{"formula": "HNEtMe adsorbed on bare TiN(100)", "case": "coverage 0.86 per nm², intact", "xc": "vdW-DF2", "remark": "the same calculation in r2SCAN+rVV10 missed its lab check", "adsorption energy E_ads (negative = exothermic) [eV]": -0.93}
{"formula": "the transition state of the gas-phase abstraction Ru(C6H6)(chd) + CH3 → Ru(cyclo[CH2CHCHCHCHCH])(C6H6) + CH4", "case": "doublet path; chd: 1,3-cyclohexadiene", "xc": "ωB97X-D3(BJ)", "magnitude of the imaginary vibrational frequency [cm⁻¹]": 1542, "Hirshfeld partial charge summed over the first reactant's atoms [e]": 0.04, "total spin population on the atoms of the first reactant": 0.46}
{"formula": "loss of OH from SnH₂(OH)₂ to give SnH₂(OH) in the gas phase", "xc": "PBE0-D3(BJ)//ωB97X-D3(BJ)", "remark": "not checked against measurements", "BDE(0 K) [eV]": 3.80}
{"formula": "gas-phase dissociative electron attachment e⁻ + toluene → CH2Ph + H⁻", "xc": "r²SCAN-D4//ωB97X-D3(BJ)", "remark": "not checked against measurements", "0 K thermochemical threshold energy [eV]": 2.90}
{"formula": "β-PdZn", "sg": "P4/mmm, #123", "xc": "DFT (PBEsol)", "remark": "not checked against measurements", "Fermi surface area (both spin channels included) [Å⁻²]": 28.2, "mean Fermi velocity v_F [×10⁵ m/s]": 11.8, "N(E_F) [states/(eV atom)]": 0.209}
{"formula": "loss of one H atom from adsorbed C₂H₄ to the Ir(111) surface, leaving CH₂CH* and H*, at a CH precoverage of 7.8 per nm²", "case": "1.03 nm² cell", "xc": "harmonic transition-state theory on r²SCAN+rVV10//rev-vdW-DF2", "remark": "the same calculation in rev-vdW-DF2 missed its lab check on clean surfaces' barriers; any barrier to entering the layer is left out", "log₁₀ of the reaction probability per gas-surface collision at 300 °C, without blocking by the layer": 0.0}
{"formula": "amorphous indium gallium oxide with an atomic In:Ga ratio of 1:2", "case": "Ga atom (bonded to 4 O; to 6 O without the defect; 2.32 Å from the defect) at an O vacancy (charge 0; the missing O was bonded to 4 Ga; nearest metals Ga at 1.8 Å, Ga at 2.1 Å, Ga at 2.3 Å, Ga at 2.3 Å and Ga at 3.2 Å)", "xc": "LAK on r²SCAN geometries", "remark": "such values missed their lab check; a learned potential made the glass", "gallium-71 quadrupolar coupling C_Q [MHz]": 28.0}
{"formula": "the reaction SiI3N(C(CH3)(NCH(CH3)2))(CH(CH3)2)* → SiI2N(C(CH3)(NCH(CH3)2))(CH(CH3)2)* + I* on Si-terminated NiSi2(111)", "xc": "rev-vdW-DF2", "remark": "the barrier may be too low, as DFT didn't follow the whole path", "Si-I bond length in the transition state (breaking bond) [Å]": 2.82, "ν‡ (magnitude of the imaginary frequency, fixed slab) [cm⁻¹]": 52, "net Bader charge of the adsorbate at the transition state [e]": -0.30, "zero-point energy contribution to the forward activation barrier [eV]": -0.04}
{"formula": "adlayer of atomic Si on Ni/Si-terminated NiSi(010) (axes b < a < c)", "case": "1.16 nm² cell", "xc": "optB88-vdW//rev-vdW-DF2", "remark": "not checked against measurements; at best metastable in rev-vdW-DF2", "adlayer formation energy per adsorbate at 15.6/nm², with gaseous SiH₄ and H₂ as reference states [eV]": -0.18, "adlayer formation energy per adsorbate at 17.3/nm², with gaseous SiH₄ and H₂ as reference states [eV]": 0.00}
{"formula": "Ta(Hf) substitutional point defect at the 180° domain wall with (010) wall plane in FE orthorhombic Pca2_1 HfO₂", "case": "with the tetragonal pattern reversed and the polar layers in register, which is locally Pbca, charge +1, defect at (0, 0, 0) of the non-polar parent's cell, one defect per 53 Å² of wall, wall moving with oxygen crossing the cation plane", "xc": "HSE06 on r²SCAN+rVV10 geometries", "remark": "not checked against measurements", "barrier to domain-wall motion in the defect-free reference, same wall area [eV]": 0.930}
{"formula": "bare β-Ga2O3(010)", "case": "ligand transfer O* + SOCl2 → O-SOCl* + Cl*, which hands Cl to a top Ga atom (originally bonded to 3 O), 1.37 nm² cell", "xc": "r²SCAN+rVV10", "remark": "the surface is metastable, as it has a lower form", "interatomic Cl-Ga distance in the activated complex (bond made by the reaction) [Å]": 3.50, "interatomic S-O distance in the activated complex (bond made by the reaction) [Å]": 1.86, "sulfur-chlorine distance in the transition-state geometry, for the bond that breaks [Å]": 2.43, "ν_imag of the transition state (lower bound) [cm⁻¹]": 65}
{"formula": "gas-phase dissociative ionization e⁻ + MePO3H2 → CH3P(O)OH⁺ + OH + 2 e⁻", "case": "parent molecule: methylphosphonic acid", "xc": "r²SCAN-D4//ωB97X-D3(BJ)", "remark": "not checked against measurements", "0 K thermochemical threshold energy [eV]": 12.47}
{"formula": "gas-phase formation of RhI(CO)₂ and CH₃CHCH₂ from Rh(CH₂CHCH₂)(CO)₂ and HI by protonolysis", "xc": "transition-state theory with Eckart tunneling on ωB97M-V//ωB97X-D3(BJ)", "remark": "this method missed its lab check on rates", "log10 of the reaction efficiency k/k_coll at 100 °C in the high-pressure limit": -7.3, "log10 of the reaction efficiency k/k_coll at 200 °C in the high-pressure limit": -6.8, "log10 of the reaction efficiency k/k_coll at 300 °C in the high-pressure limit": -6.4, "log10 of the reaction efficiency k/k_coll at 400 °C in the high-pressure limit": -6.1}
{"formula": "pristine molybdenum (110) substrate", "case": "O atom (in CH3O; bonded to C, and to 3 Mo of the surface) of reacted MeOH (split into CH3O (on Mo) and H (on Mo)), coverage 0.89 per nm²", "xc": "RPBE ΔSCF on r²SCAN+rVV10 geometries", "remark": "not checked against measurements; other products may be lower", "core-level O 1s binding-energy shift (relative to O bonded to H and C in gaseous MeOH, after adding the adsorbate-free surface's work function) [eV]": -2.41}
{"formula": "niobium mononitride (NbN)", "sg": "Fm3̄m, #225", "case": "in tension along [110], other stresses relaxed", "xc": "DFT (r2SCAN)", "remark": "in r2SCAN the structure is unstable, or nearly so, even before it's strained", "true stress σ at a tensile strain of 1% [GPa]": 2.26, "true stress σ at a tensile strain of 2.5% [GPa]": 6.09, "true stress σ at a tensile strain of 5% [GPa]": 10.7, "true stress σ at a tensile strain of 6.2% [GPa]": 12.3, "true stress σ at a tensile strain of 6.6% [GPa]": 12.3, "true stress σ at a tensile strain of 6.9% [GPa]": 12.3}
{"formula": "Ru", "sg": "P63/mmc", "case": "N-N pair (interstitial N), 96-site supercell, 4.31 Å apart, sharing no host neighbours, each N beside 6 Ru", "xc": "RPBE on rescaled r²SCAN geometries", "remark": "not checked against measurements; may not be converged with the k-mesh", "binding energy (positive for attraction) [eV]": 0.026}